According to r2SCAN, a (110) slab of NdPaN₂Se [Pnnm, no. 58] has a surface energy of 1.05 J m-2.